Calculated properties

According to DD-PBE0, a single N-for-O substitution in an amorphous InGaZnO4 model obtained by cooling at 270 K ps⁻¹ (O site with d(O–Zn) = 1.93 Å and d(O–In) = 2.06, 2.13 Å in the defect-free cell) (remark: a learned potential made the glass; not checked against measurements, and a related check on crystals missed; one site in one model; includes a lasting rearrangement of the glass) has a charge-state transition level (-/+) under the CBM of 0.83 eV and a charge-state transition level (-/+) referenced to the VBM of 2.60 eV.